Simulation summary

[TPSS] ScZnNiIn (F-43m): volume per atom = 16.1 Å3/atom
[GW (G0W0@HSE06)] BeH2 (No. 122), under uniaxial strain of -1.2% in the [100] direction: calculated band gap = 7.70 eV